First-principles data

ordered PbZr0.5Ti0.5O3 (No. 160), hafnium incorporated on the lead sublattice, Wyckoff 3a site, 9-fold coordinated by O, mean neighbour distance 2.77 Å; r2SCAN with HSE06 band edges + a polaron self-interaction correction (remark: a lower state may be missing; such peaks were too low in GaN); emission peak if radiative (hole capture at charge +1): 2.34 eV
orthorhombic Sb2Se3 (Pnma), Ga on Sb's site, on the 4c site with 5 Se neighbours at a mean 2.84 Å; r2SCAN+rVV10 with HSE06 band edges (remark: a lower state may be missing; such peaks were too low in GaN); emission peak if radiative (hole capture at charge -2): 0.42 eV
GaSb (gallium antimonide), tantalum interstitial; r2SCAN+rVV10 with HSE06 band edges (remark: an unsure finite-size correction; a lower state may be missing; such peaks were too low in GaN); emission peak if radiative (hole capture at charge +1): 0.27 eV
wurtzite CdS, nickel incorporated on the cadmium sublattice; r2SCAN+rVV10 with HSE06 band edges (remark: such peaks were too low in GaN; this method missed its lab check on levels); emission peak if radiative (electron capture at charge +1): 1.47 eV
polar orthorhombic ZrO2, phosphorus incorporated on the oxygen sublattice, at the 4a Wyckoff position with 3 Zr + 1 O neighbours, average distance 2.23 Å; r2SCAN with HSE06 band edges (remark: such peaks were too low in GaN; this method missed its lab check on levels); emission peak if radiative (hole capture at charge -1): 2.19 eV
diamond (C), lithium interstitial; r2SCAN with HSE06 band edges (remark: the carriers may be the host's own; a lower state may be missing; such peaks were too low in GaN); emission peak if radiative (hole capture at charge 0): 3.35 eV
ordered Sc0.125Al0.875N (No. 8), oxygen interstitial, atomically ordered alloy; r2SCAN with HSE06 band edges (remark: a lower state may be missing; such peaks were too low in GaN); emission peak if radiative (hole capture at charge -2): 1.39 eV
GaP (gallium phosphide), arsenic incorporated on the gallium sublattice; r2SCAN with HSE06 band edges (remark: such peaks were too low in GaN); emission peak if radiative (electron capture at charge +1): 0.91 eV
ZnInGaO4 (zinc indium gallium oxide) (No. 160), rhenium incorporated on the indium sublattice; r2SCAN with HSE06 band edges (remark: such peaks were too low in GaN); emission peak if radiative (electron capture at charge +2): 0.76 eV
B-Nb2O5 (No. 15), silicon interstitial; r2SCAN with HSE06 band edges + a polaron self-interaction correction (remark: a lower state may be missing; such peaks were too low in GaN); emission peak if radiative (hole capture at charge +3): 2.23 eV
ordered In0.75Al0.25As (No. 215), iron incorporated on the aluminum sublattice, atomically ordered alloy; r2SCAN+rVV10 with HSE06 band edges (remark: such peaks were too low in GaN; this method missed its lab check on levels); emission peak if radiative (hole capture at charge -1): 0.77 eV
rutile MgF2 (No. 136), chlorine interstitial; r2SCAN with HSE06 band edges (remark: a lower state may be missing; such peaks were too low in GaN); emission peak if radiative (electron capture at charge 0): 2.95 eV
ordered Hf0.5Zr0.5O2 (No. 4), copper incorporated on the hafnium sublattice, atomically ordered alloy; r2SCAN with HSE06 band edges (remark: such peaks were too low in GaN; this method missed its lab check on levels); emission peak if radiative (electron capture at charge -1): 3.04 eV
ZnO (zinc oxide), gold incorporated on the zinc sublattice; r2SCAN with HSE06 band edges (remark: such peaks were too low in GaN; this method missed its lab check on levels); emission peak if radiative (hole capture at charge -1): 1.18 eV
cubic Y2O3, copper interstitial; r2SCAN with HSE06 band edges (remark: a lower state may be missing; the carriers may be the host's own; such peaks were too low in GaN); emission peak if radiative (electron capture at charge +2): 2.71 eV
quartz (SiO2) (No. 154), bromine incorporated on the oxygen sublattice; r2SCAN with HSE06 band edges (remark: a charge may not be stable; such peaks were too low in GaN; this method missed its lab check on levels); emission peak if radiative (hole capture at charge 0): 2.53 eV